{"compound": "rutile TiO2", "system": "uniaxial strain ε = +2% along [100]", "experimental value": "unstrained TiO2 (rutile, P42/mnm): static permittivity 100 (298 K)", "method": "DFT (PBEsol)", "remark": "doubtful", "static εr": 573.7}
{"compound": "rhombohedral ordered AlAs0.25Sb0.75", "space_group": "R3m, rhombohedral", "method": "SevenNet-0 (machine-learned potential)", "remark": "without LO-TO splitting", "highest optical phonon frequency at Γ [1/cm]": 309}